{"formula": "germanium adatom on a free-standing trigonal-prismatic (2H) MoS2 monolayer", "xc": "rev-vdW-DF2", "remark": "such values missed their lab check", "transition level above valence band (0/-1) [eV]": 2.08, "transition level below conduction band (0/-1) [eV]": -0.36, "transition level relative to the vacuum level (0/-1) [eV]": -4.08}
{"formula": "4H-SiC", "case": "N_C-F_C, most stable geometry for each charge state", "xc": "HSE06", "remark": "the pair may not be bound; not checked against measurements", "transition level above valence band (+2/0) [eV]": 2.24, "pressure coefficient of the transition level's height above the valence band (+2/0) [meV/GPa]": 12, "pressure coefficient of the transition level's depth below the conduction band (+2/0) [meV/GPa]": -9}
{"formula": "BN", "sg": "F-43m", "case": "H_i-O_N, most stable geometry for each charge state", "xc": "r²SCAN", "remark": "the pair may not be bound; not checked against measurements", "transition level above valence band (+2/0) [eV]": 1.92, "pressure coefficient of the transition level's height above the valence band (+2/0) [meV/GPa]": -2, "pressure coefficient of the transition level's depth below the conduction band (+2/0) [meV/GPa]": 5}
{"formula": "monoclinic HfO2", "sg": "P2_1/c", "case": "S_O, on O bonded to 3 Hf at 2.08 Å on average, magnetization 0 μB per cell at charge +6 and 1 μB per cell at charge +5, not the lowest-energy form at charge +5", "xc": "HSE06", "remark": "it has rearranged away from the named sites; the same atoms are lower as another defect; one charge is never the lowest (negative U); an unsure charge correction", "transition level above valence band (+6/+5) [eV]": 2.86, "transition level below conduction band (+6/+5) [eV]": 2.86}
{"formula": "V_Mo+H_ad defect complex in freestanding 2H-MoSe2 (monolayer)", "xc": "dielectric-dependent range-separated hybrid r2SCAN", "remark": "such values missed their lab check", "transition level above valence band (+1/0) [eV]": 0.47, "transition level below conduction band (+1/0) [eV]": 1.97, "transition level relative to the vacuum level (+1/0) [eV]": -5.52, "transition level above valence band (0/-1) [eV]": 1.36, "transition level below conduction band (0/-1) [eV]": 1.07, "transition level relative to the vacuum level (0/-1) [eV]": -4.62}
{"formula": "substitutional N on the O site in amorphous In-Ga-O (In:Ga = 3:1)", "case": "O site, first shell in the undefected cell: 2 Ga at 1.84, 1.98 Å + 2 In at 2.24, 2.43 Å", "xc": "HSE06", "remark": "a learned potential made the glass; not checked against measurements, and a related check on crystals missed; one site in one model", "transition level above valence band (+1/-1) [eV]": 2.00}
{"formula": "β-Si3N4", "case": "Rh_Si, net spin moment: 1 μB for charge -2, 0 μB for charge -3, metastable defect configuration for charge -2", "xc": "DD-r2SCAN", "remark": "one charge is never the lowest (negative U); the spin is unsure", "transition level above valence band (-2/-3) [eV]": 5.21, "transition level below conduction band (-2/-3) [eV]": 1.74}
{"formula": "Cu2O", "sg": "Pn-3m", "case": "interstitial H, in its lowest form at each charge", "xc": "HSEsol", "remark": "not checked against measurements", "transition level above valence band (+1/0) [eV]": 0.70, "pressure coefficient of the transition level's height above the valence band (+1/0) [meV/GPa]": -25, "pressure coefficient of the transition level's depth below the conduction band (+1/0) [meV/GPa]": 48}
{"formula": "wurtzite AlN", "sg": "P63mc", "case": "Ga on Al's site next to a vacancy of N, in its lowest form at each charge", "xc": "DD-r2SCAN", "remark": "its two charges lie on unlike sites or axes; not checked against measurements", "transition level above valence band (0/-1) [eV]": 5.16, "pressure coefficient of the transition level's height above the valence band (0/-1) [meV/GPa]": 9, "pressure coefficient of the transition level's depth below the conduction band (0/-1) [meV/GPa]": 35}
{"formula": "beta-Ga2O3", "sg": "C2/m", "case": "C on O's site, on the 4i site with 3 Ga neighbours at a mean 1.87 Å", "xc": "HSE06", "remark": "the host's gap may be too narrow", "transition level above valence band (+4/+2) [eV]": 1.95, "transition level below conduction band (+4/+2) [eV]": 2.28, "transition level above valence band (+2/0) [eV]": 2.02, "transition level below conduction band (+2/0) [eV]": 2.20, "transition level above valence band (0/-1) [eV]": 3.72, "transition level below conduction band (0/-1) [eV]": 0.51}
{"formula": "greenockite (CdS)", "case": "C_S", "xc": "r2SCAN+rVV10 with HSE06 band edges", "transition level above valence band (+3/+2) [eV]": 0.39, "transition level below conduction band (+3/+2) [eV]": 1.84, "transition level above valence band (+2/0) [eV]": 0.62, "transition level below conduction band (+2/0) [eV]": 1.60, "transition level above valence band (0/-1) [eV]": 1.15, "transition level below conduction band (0/-1) [eV]": 1.08}
{"formula": "diamond cubic Si", "sg": "Fd-3m", "case": "Rh_Si, net magnetization 0 μB (q = +1), 1 μB (q = 0)", "xc": "HISS", "remark": "this method missed its lab check", "transition level above valence band (+1/0) [eV]": 0.69, "transition level below conduction band (+1/0) [eV]": 0.73, "observed": "Si (Fd-3m): defect level below the conduction band 0.58 eV (for Rh, donor, substitutional, DLTS), defect level below the conduction band 0.57 eV (for Rh, donor, substitutional)"}
{"formula": "zinc blende GaP", "case": "F_i", "xc": "r2SCAN with HSE06 band edges", "remark": "a lower state may be missing", "transition level above valence band (+1/-1) [eV]": 0.50, "transition level below conduction band (+1/-1) [eV]": 1.76}
{"formula": "Cl on Sb's site in free-standing monolayer antimonene (buckled honeycomb)", "xc": "rev-vdW-DF2", "remark": "the same atoms are lower as another defect; such values missed their lab check", "transition level above valence band (0/-1) [eV]": 1.26, "transition level below conduction band (0/-1) [eV]": -0.04, "transition level relative to the vacuum level (0/-1) [eV]": -3.70}
{"formula": "O2 on Se's site in free-standing monolayer GaSe", "xc": "dielectric-dependent range-separated hybrid r2SCAN", "remark": "depends on the cell's size; such values missed their lab check", "transition level above valence band (0/-1) [eV]": 3.40, "transition level below conduction band (0/-1) [eV]": 0.33, "transition level relative to the vacuum level (0/-1) [eV]": -3.39}
{"formula": "2H-WS2", "sg": "P63/mmc", "case": "Pd on W's site", "xc": "G0W0 from r2SCAN + r2SCAN+rVV10 relaxation energies", "remark": "less sure for a partly filled d or f shell; not converged with the cell's size; not checked against measurements", "transition level above valence band (0/-1) [eV]": 0.67}
{"formula": "cubic BAs", "case": "W_B", "xc": "G0W0 from r2SCAN + r2SCAN relaxation energies", "remark": "spin-orbit coupling matters here, and is left out; less sure for a partly filled d or f shell; a charge may not be stable; not converged with the cell's size; not checked against measurements", "transition level above valence band (-1/-2) [eV]": 1.90}
{"formula": "GeSi3", "sg": "P-4m2", "case": "Pt_Ge, chemically ordered alloy", "xc": "HSE06", "remark": "spin-orbit coupling matters here, and is left out; less sure for a partly filled d or f shell; this method missed its lab check", "transition level above valence band (+1/0) [eV]": 0.14, "transition level below conduction band (+1/0) [eV]": 0.79}
{"formula": "ferroelectric orthorhombic ZrO2", "case": "Mn_i", "xc": "r2SCAN with HSE06 band edges", "remark": "a lower state may be missing; less sure for a partly filled d or f shell; the carriers may be the host's own; a charge may not be stable; the host's gap may be too narrow", "transition level above valence band (-2/-3) [eV]": 5.19, "transition level below conduction band (-2/-3) [eV]": 0.31}
{"formula": "F on S's site in free-standing monolayer 1T-ZrS2", "xc": "r2SCAN+rVV10 + SOC", "remark": "a shallow level, mostly set by the cell's size; depends on the cell's size; such values missed their lab check", "transition level above valence band (+1/0) [eV]": 1.32, "transition level below conduction band (+1/0) [eV]": 0.18, "transition level relative to the vacuum level (+1/0) [eV]": -5.44}
{"formula": "C on Se's site in free-standing monolayer WSe2 (2H) under 2% biaxial compression", "xc": "rev-vdW-DF2", "remark": "such values missed their lab check", "transition level above valence band (0/-1) [eV]": 1.01, "transition level below conduction band (0/-1) [eV]": 0.54, "transition level relative to the vacuum level (0/-1) [eV]": -4.23, "transition level above valence band (-1/-2) [eV]": 2.03, "transition level below conduction band (-1/-2) [eV]": -0.48, "transition level relative to the vacuum level (-1/-2) [eV]": -3.21}
{"formula": "rutile TiO2", "case": "B_i", "xc": "DD-RSH-CAM", "remark": "a lower state may be missing; this method missed its lab check", "transition level above valence band (+3/+2) [eV]": 3.37, "transition level below conduction band (+3/+2) [eV]": 0.70}
{"formula": "same-side Se divacancy in free-standing single-layer 1T-SnSe2", "xc": "HSE06", "remark": "a shallow level, mostly set by the cell's size; depends on the cell's size; such values missed their lab check", "transition level above valence band (+2/+1) [eV]": 0.68, "transition level below conduction band (+2/+1) [eV]": 0.84, "transition level relative to the vacuum level (+2/+1) [eV]": -5.90}
{"formula": "anosovite-type Ta3N5", "case": "Al_Ta, site 8f (6 × N, mean bond length 2.09 Å)", "xc": "DD-RSH-CAM", "transition level above valence band (+2/-2) [eV]": 1.23, "transition level below conduction band (+2/-2) [eV]": 1.07}